First-principles data

Calculations on YAuIn3 (space group I4mm) with r²SCAN yield a Re ε_r at 633 nm wavelength of -3.7 and an ε_2 at 633 nm of 30. With r²SCAN, we obtain for Ta3Mo2Mn (space group Cmmm) an atomic volume of 15.9 Å3/atom. Calculations on Zr3Ag5 (space group P4/mmm) with r²SCAN yield a Zr 4d PDOS at E_F (states/eV/Zr atom) of 0.81 and an Ag 4d PDOS at E_F (states/eV/Ag atom) of 0.029. Calculations on SrLa5Te6 (space group C2/m) with r2SCAN+rVV10 yield an atomic volume of 34.1 Å3/atom.